With rev-vdW-DF2, we obtain for an ordered monolayer of the aminosilane C15H35NOSi (O-H* + R-SiMe2(NMe2) → O-SiMe2R* + HNMe2, R = 11-hydroxyundecyl) on α-quartz SiO2(0001) slab with a geminal hydroxyl coverage of 9.7 OH/nm² (3.25 × 10¹⁴ molecules/cm², 2 per cell) a number of gauche bonds in the tails of 0 per cell, a mean number of bonds to the surface of 1 per molecule and a mean bond length from the molecule's Si to the surface's O of 1.69 Å. With B3LYP-D4/C-PCM, we obtain for the second intermediate in the aqueous cleavage of the Si-O bond of Si(OH)F2-OSiH3 (a cluster model of SiO2) by water (3 further explicit waters, in pure water, associative path; at this point: adduct) a Si-O distance (bond to the leaving group) of 1.659 Å. With PBEsol at r2SCAN's lattice, we obtain for a H_i center in wurtzite gallium nitride (charge -1, C3v symmetry, local vibrational mode: the highest of 2, 2-fold degenerate) a harmonic wavenumber of 1406 cm-1. With r²SCAN, we obtain for an O atom (bonded to 2 In and 1 Ga; 3.59 Å from the defect) at an O vacancy (charge +2; the missing O was bonded to 2 In and 2 Zn; nearest metals Zn at 2.2 Å, In at 2.3 Å, In at 2.4 Å, Zn at 2.5 Å and Zn at 3.4 Å) in amorphous InGaZnO4 (remark: such values missed their lab check; a learned potential made the glass) a quadrupole coupling C_Q of ¹⁷O of 4.47 MHz and a field-gradient asymmetry η of 0.67. Calculations on the dissociation of BOC(CH3)(CHC(CH3)(O))* into acac* and B* on Ir(211) (acac: acetylacetonate) with RPBE//rev-vdW-DF2 yield an activation barrier from the adsorbed reactant of 1.03 eV. With HSE06 ΔSCF on r2SCAN geometries, we obtain for an O atom (neighbours Ga at 1.81 Å (which has 4 O), In at 2.11 Å (5 O), In at 2.24 Å (6 O)) in amorphous In-Ga-Zn-O (In:Ga:Zn = 1:3:2) (sample 4, generated by quenching, no defect introduced) (remark: not checked against measurements; a learned potential made the glass) a core-level O 1s binding-energy shift (relative to its element's mean in the defect-free film) of -0.67 eV. Calculations on NH on (2×1) Si0.5Ge0.5(100) with the dimer dangling bonds saturated by hydrogen, one H per dimer atom (coverage 0.82 × 10¹⁴ cm⁻², molecular state) with ωB97M-V//r2SCAN+rVV10 (remark: not checked against measurements; one random arrangement of the alloy; at best metastable, as a reacted form is lower in r2SCAN+rVV10; a bond of the surface opens) yield an adsorption energy (negative if bound) of -2.79 eV. With rev-vdW-DF2//r2SCAN+rVV10, we obtain for the reaction [C5H7O2]* + Hf(MeCp)2Me(OMe) → Me* + [C5H7O2]Hf(MeCp)2(OMe)* (Hf(MeCp)2Me(OMe) = methoxo(methyl)bis(methylcyclopentadienyl)hafnium) at a full inhibitor layer of acetylacetone (enol) (bound by Hacac → C5H7O2* + ½ H2; 2.7 per nm²) on bare copper(111) (1.48 nm² of surface per supercell) (remark: not checked against measurements; from a constrained structure, not a true saddle; the true top may be higher) a transition-state energy (relative to the separated reactants) of 0.62 eV and an activation barrier (from the adsorbed state) of 1.15 eV. Calculations on Al4Ca (I4/mmm) ((100) surface orientation, [010] transport direction, no grain boundaries, purely diffuse surface scattering) with r2SCAN + a Boltzmann size-effect model (remark: not checked against measurements; its bulk resistivity comes from a calculation that missed its lab check) yield a square-wire resistivity at 295 K (5 nm wide) of 43.7 μΩ cm, a square-wire resistivity at 295 K (10 nm wide) of 30.6 μΩ cm and a square-wire resistivity at 295 K (20 nm wide) of 24.0 μΩ cm. With r2SCAN+rVV10, we obtain for the etch step (*Si)(*SiH)2SiH + HF(g) + H2O(g) → (*Si)(*SiH)SiHF + *SiH2 + H2O(g) (HF breaking the Si-Si chain bond, with H2O as the proton's relay) on H/Si(110) at a coverage of one H on every top-layer Si atom (simulation box with 1.25 nm² in-plane area) (remark: not checked against measurements) a co-adsorption energy of both molecules before reaction (negative if bound) of -0.71 eV, a reaction energy (from the separated reactants to the separated products) of -0.22 eV, a reaction energy (from the separated reactants to the adsorbed products, before desorption) of -0.41 eV and a desorption energy of the gaseous product of 0.19 eV. With harmonic transition-state theory on r2SCAN+rVV10//rev-vdW-DF2, we obtain for the carbon-depositing step CNH2* → NH2* + C* on the (321) face of molybdenum (remark: the same calculation in rev-vdW-DF2 missed its lab check on barriers) a log10 of the forward rate constant in s⁻¹ (200 °C) of 4.5, a log10 of the forward rate constant in s⁻¹ (300 °C) of 6.1, a log10 of the forward rate constant in s⁻¹ (400 °C) of 7.2 and a log10 of the backward rate constant in s⁻¹ (300 °C, per site at unit coverages) of -5.4. Calculations on the aqueous reaction HF + GeCl(OH)3 → HCl + GeF(OH)3 (undissociated molecules at 1 mol/L in pure water, no explicit solvent) with DLPNO-CCSD(T)/CBS//B3LYP-D4 plus ωB97M-V/SMD solvation (remark: checked against only a few measurements; the continuum hydrates HF too weakly) yield a Gibbs energy of reaction at 25 °C of 6.5 kJ/mol.